WC predicts that Al<sub>4</sub>Ni<sub>2</sub>IrRu [R-3m] has a calculated VBM–CBM gap of 0.0 eV. MACE-MPA-0 (machine-learned potential) gives AlNiCo<sub>2</sub> [P-6m2] an average volume per atom of 12 Å^3/atom. PBEsol predicts that CoAlO3 [R-3] (at 9 GPa) (remark: doubtful) has an effective mass of electrons of 1.73 m0. r2SCAN gives Pb3Zr2SnO9 [P4/mmm] (at 3 GPa) a lattice parameter a of 4.121 Å, a lattice parameter c of 12.29 Å, a crystal density of 8.489 g/cm³, an avg. NN distance r<sub>NN</sub> of 2.214 Å and a mean bond length between the Zr site and its 6 nearest neighbours of 2.064 Å. PBE predicts that GaCd<sub>2</sub>Ni<sub>3</sub> [P4/mmm] has a crystal density of 9.064 g/cm³, an avg. NN distance r<sub>NN</sub> of 2.604 Å, a lattice parameter a of 2.952 Å, a lattice parameter c of 9.892 Å and a mean bond length between the Cd site and its 14 nearest neighbours of 2.897 Å. B3LYP gives YScInN3 [P3m1] a calculated VBM–CBM gap of 2.7 eV. MACE-MPA-0 (machine-learned potential) predicts that TiHfSe<sub>4</sub> [P-4m2] has an E<sub>form</sub> of -0.9 eV per atom. PBEsol gives Ba3HfSn2O9 [P4/mmm] an average volume per atom of 14 Å^3/atom. GFN1-xTB (tight binding) predicts that HfW<sub>3</sub>S<sub>8</sub> [P-6m2] ((0001)-plane biaxial strain: -1%) has an average volume per atom of 18 Å^3/atom. LDA predicts that WZ indium phosphide has a Θ<sub>D</sub> (elastic) of 298.2 K. When InP (F-43m) is measured, the Debye temperature is 321 K. PET-OMat-S (machine-learned potential) predicts that CoWP [Pnma] (-1.2% biaxial strain in the (001) plane) has an energy difference ΔE with respect to the unstrained lattice of 4.555 meV per atom and an avg. in-plane stress (+ = tension) of -4.984 GPa. PBEsol gives Sn<sub>2</sub>GaAuO<sub>6</sub> [R3] (remark: doubtful) a DOS near E<sub>F</sub> (about ±0.2 eV) of 0.105 states/eV per atom.